tetragonal Au$_2$Ga$_2$Sb (I4/mmm) by r2SCAN => share of sunlight that a flat surface absorbs 24 %, plasmonic quality −ε1/ε2 at 633 nm 0.88, reflectance at 633 nm 72 %, transmittance of daylight through a film 10 nm thick 18 %, contrast of the reflectance between polarisations at 633 nm 21 points, ratio of the second-greatest to the greatest of the three principal plasma energies 1